DFT results

We ran PBEsol+D3 on SbTe₂ (C2/m, No. 12) and found that its DOS near EF (about ±0.2 eV) is 0.481 states/eV per atom. When ZrCo₂BSi (I4mm, No. 107) is calculated with LDA, the DOS near EF (about ±0.2 eV) is 0.519 states/eV per atom. When AgGe₂SiP₄ (Fmm2, No. 42) is calculated with GGA-PBEsol, the DOS near EF (about ±0.2 eV) is 0.180 states/eV per atom, the polycrystalline shear modulus in the Voigt-Reuss-Hill approximation is 35.22 GPa, the Young's modulus (Voigt–Reuss–Hill average) is 91.30 GPa, the Poisson's ratio (Voigt–Reuss–Hill average) is 0.296, the aggregate compressional wave velocity VP is 5.377 km/s and the shear sound speed (polycrystalline) is 2.894 km/s. When BaLaO (P4/nmm, No. 129) is calculated with LDA, the DOS near EF (about ±0.2 eV) is 1.402 states/eV per atom.